Computed values

## Al10Cu2MoW3 in P4/mmm, +1% biaxial strain parallel to (001), zero out-of-plane strain
PBEsol results
remark: doubtful: the average over energy may be far from the value at the Fermi level itself, and can even change the other way
density of electronic states g(E) within roughly 0.4 eV on either side of the Fermi level: 0.190 states/eV per atom

## Ni2Ru4Lu5Y in I4/mmm, under 3 GPa
r2SCAN+SOC results
density of electronic states g(E) within roughly 0.4 eV on either side of the Fermi level: 0.483 states/eV per atom

## Ge5C7 in Cm, (001) in-plane biaxial strain of -1.2%
PBEsol results
remark: doubtful: the cell may not be fully relaxed
density of electronic states g(E) within roughly 0.4 eV on either side of the Fermi level: 0.210 states/eV per atom

## SrCoGaO6 in P312
v2-sregTM results
density of electronic states g(E) within roughly 0.4 eV on either side of the Fermi level: 0.553 states/eV per atom
spin polarization around the Fermi energy: -98.29 %
max. atomic spin moment ms: 1.296 μ_B

## Ni2Nb in P63/mmc, (0001) in-plane biaxial strain of -2%
r2SCAN results
density of electronic states g(E) within roughly 0.4 eV on either side of the Fermi level: 1.274 states/eV per atom
energy difference ΔE with respect to the unstrained lattice: 14.54 meV/atom
mean biaxial stress (tension positive): -9.206 GPa

## Al2FeLa3O9 in Cmmm, uniaxial strain ∥ [010]: +1.6%
AM05 results
density of electronic states g(E) within roughly 0.4 eV on either side of the Fermi level: 0.180 states/eV per atom
spin polarization around the Fermi energy: -45.19 %
max. atomic spin moment ms: 3.389 μ_B

## MoReS2Te2 in Imm2, +1.6% biaxial strain in the (001) plane
PBEsol results
density of electronic states g(E) within roughly 0.4 eV on either side of the Fermi level: 0.432 states/eV per atom
energy difference ΔE with respect to the unstrained lattice: 2.859 meV/atom
mean biaxial stress (tension positive): 1.011 GPa

## Al2Zn5 in C2/c
r2SCAN results
density of electronic states g(E) within roughly 0.4 eV on either side of the Fermi level: 0.279 states/eV per atom

## Ta2MoWN2 in P21/m
MS-PBEl results
density of electronic states g(E) within roughly 0.4 eV on either side of the Fermi level: 0.259 states/eV per atom

## ZnPtRuTi in I-4m2, lattice parameters set to TiCoPtZn values
PBEsol results
density of electronic states g(E) within roughly 0.4 eV on either side of the Fermi level: 0.185 states/eV per atom

## Y4Ge3 in I-43d, under 1.5 GPa
r2SCAN results
remark: doubtful: the average over energy may be far from the value at the Fermi level itself, and can even change the other way
density of electronic states g(E) within roughly 0.4 eV on either side of the Fermi level: 0.385 states/eV per atom

## TiWSi2C4 in P3m1, ordered P3m1 structure with 30% unlike-atom pairs
rSCAN results
remark: doubtful: the average over energy may be far from the value at the Fermi level itself, and can even change the other way
density of electronic states g(E) within roughly 0.4 eV on either side of the Fermi level: 0.305 states/eV per atom

## Ga3Y in Pm-3m
HISS results
density of electronic states g(E) within roughly 0.4 eV on either side of the Fermi level: 0.364 states/eV per atom

## Ga8Pt3Pd in Pm-3m
r2SCAN results
remark: doubtful
density of electronic states g(E) within roughly 0.4 eV on either side of the Fermi level: 0.335 states/eV per atom

## Ni3CoPd2Ir2Si4 in Fmm2, shear strain of +1.5% between the [010] and [100] directions
r2SCAN results
density of electronic states g(E) within roughly 0.4 eV on either side of the Fermi level: 0.486 states/eV per atom
energy difference ΔE with respect to the unstrained lattice: 0.942 meV/atom
shear stress τ: 1.637 GPa

## W2Pt2AlCu in P21/m, -3% biaxial strain in the (001) plane, other dimensions held
mBEEF results
density of electronic states g(E) within roughly 0.4 eV on either side of the Fermi level: 0.466 states/eV per atom